orthorhombic TiNb3Re2B4 (Amm2) / DFT (r2SCAN) / bulk modulus B: 292 GPa
(11-21) trigonal Cd4(BH4)I7 surface (P3m1) / r²SCAN+rVV10 (remark: perhaps lowered by a distortion) / γ_surf: 0.23 J/m²
AgSc23Te12S24 (Pmm2) / HSEsol / calculated bandgap energy: 0.00 eV
monoclinic Al4SnO8 (C2/m) / hybrid DFT (HSE06) / calculated smallest direct gap: 4.40 eV
monoclinic potassium carbodiimide (C2/m) / r²SCAN+rVV10 / hole self-trapping energy: 0.49 eV / self-trapped hole level depth: 1.21 eV
cristobalite-type boron arsenate / a search for surface states (r²SCAN) / calculated surface electronic gap from a semilocal exchange-correlation functional: 4.21 eV
tetragonal LaDyO2Cl2 (P4mm) / r²SCAN+rVV10 / bulk modulus B: 86 GPa
Ni4Si (I4/m) / DFT (r2SCAN) / average formation energy E_f for a vacancy set: 1.16 eV
triclinic Zr3TiSn4O12 (P1) / DFT (r2SCAN) / calculated density: 5.77 g/cm3 / energy relative to the most stable decomposition products: 55 meV/atom / cohesion energy: 6.13 eV/atom
rhombohedral Ba2RhGa (R3m) / r²SCAN+rVV10 / rigidity modulus: 4 GPa / Young's modulus of elasticity: 12 GPa
hexagonal LaHf3N4 (P63/mmc) / hybrid DFT (HSE06) / calculated bandgap energy: 0.00 eV
tetragonal Rb2Li2SeS (P4mm) / r²SCAN+rVV10 / calculated density: 3.33 g/cm3 / energy relative to the most stable decomposition products: 6 meV/atom / cohesion energy: 3.17 eV/atom
(310) cubic Nb3Ag surface (Pm-3n) / DFT (r2SCAN) / γ_surf: 2.25 J/m²
Cu14MgO16 (P1), (001) surface / r²SCAN+U+rVV10 / γ_surf: 0.40 J/m²
orthorhombic Ba2Sr3CaSi2O10 (Cmcm) / hybrid DFT (HSE06) / mean atomic volume: 14.6 A^3/atom
monoclinic Hf2Zr3TaC3N3 (P2/m) / DFT-PBEsol / bulk modulus B: 275 GPa